Simulation summary

OH-terminated α-cristobalite SiO2(101) with 4.9 OH nm⁻² as single silanols, reaction O-SiH2Me* + NH3 → O-SiHMe(NH2)* + H2 (co-reactant's ligand exchange; following O-H* + SiH3Me → O-SiH2Me* + H2; the grafted Si is bonded to one O of the surface), computational cell spanning 1.63 nm^2
functional: HSE06-D3(BJ)//r²SCAN+rVV10
remark: r2SCAN+rVV10 missed its lab check on barriers; a higher saddle may lie on the way
activation barrier (from the adsorbed state): 1.36 eV
transition-state energy (relative to the separated reactants): 0.61 eV
reverse barrier (from the adsorbed products): 1.53 eV

Ge(100)-(2×1) surface with one SH and one H per dimer (all SH on the same side of the dimer row), etch step (*Ge)2(*GeH)Ge(SH) + HCl(g) → (*Ge)2(*GeH)GeCl + H2S(g) (HCl replacing SH), Ge centre, initial d(Ge–S) = 2.27 Å, d(Ge–Ge) = 2.45, 2.46, 2.51 Å, breaking the bond initially 2.27 Å long, 1.28 nm² cell
functional: HSE06-D3(BJ)//r²SCAN+rVV10 with a CCSD(T) cluster correction
remark: r2SCAN+rVV10 missed its lab check on barriers
activation barrier (from the adsorbed state): 0.99 eV
transition-state energy (relative to the separated reactants): 0.69 eV
reverse barrier (from the adsorbed products): 1.07 eV